Calculations on *MoCl₅ → *MoCl₄ + *Cl over Mo(110) with rev-vdW-DF2 (remark: this method puts whole depositions too far uphill) yield a reaction energy (each species adsorbed separately) of -1.35 eV.